DFT results

CF2 on Si(100)-(2×1) with each dimer atom capped by a single Cl, molecular adsorption, coverage 0.85 nm⁻²
functional: r²SCAN+rVV10
remark: at best metastable, as a reacted form is lower in r2SCAN+rVV10
shortest nonbonded distance from adsorbate C to surface Cl: 3.23 Å
largest change in C-F bond length on adsorption: 0.001 Å